GW (G₀W₀@PBE) predicts that SnSiO4 (Cmmm) (+0.5% biaxial strain in the (001) plane) has a calculated Eg of 4.0 eV.
DFT (PBE) gives CdHgS2 (R3m) (+1.2% biaxial strain in the (0001) plane) (remark: doubtful: the gap is so narrow that the bands may be crossed or inverted) a calculated Eg of 0.1 eV.
r²SCAN+rVV10 predicts that Ni3 Pd1 (Fm3̄m) has a calculated Eg of 0.0 eV.
r²SCAN+rVV10 predicts that Rb2NiTe2 (Immm) (+1% uniaxial strain along [010]) has a calculated Eg of 0.7 eV.
hybrid DFT (HSE06) predicts that Cd3 Mg3 S1 Se5 (P3m1) has a calculated Eg of 2.3 eV.
HSE03 predicts that Al2 Ga1 P2 Sb1 (P3m1) has a calculated Eg of 0.6 eV.
optB88-vdW predicts that Al1 Au3 La1 Si1 (P2/m) has a calculated Eg of 0.0 eV.
PW91 gives Ge2 Pb1 Sn1 (P4̄m2) ((110) in-plane biaxial strain of -0.5%) a calculated Eg of 0.0 eV.